Simulation summary

When one CH4 molecule in non-crystalline SiO2 (single-cell bottleneck in a ring containing 8 silicon and 8 oxygen atoms, center-to-nearest-atom distance 2.02 Å in the pristine glass, closest approach 2.14 Å between H and O, evaluated at the transition state) is calculated with r2SCAN+rVV10 (remark: a learned potential made the glass), the harmonic wavenumber ν̃ of the 7th highest guest mode in a rigid glass matrix is 1360 1/cm, the harmonic wavenumber ν̃ of the 8th highest guest mode in a rigid glass matrix is 1330 1/cm, the harmonic wavenumber ν̃ of the 9th highest guest mode in a rigid glass matrix is 1320 1/cm, the harmonic wavenumber ν̃ of the 10th highest guest mode in a rigid glass matrix is 510 1/cm, the harmonic wavenumber ν̃ of the 11th highest guest mode in a rigid glass matrix is 420 1/cm and the harmonic wavenumber ν̃ of the 12th highest guest mode in a rigid glass matrix is 320 1/cm.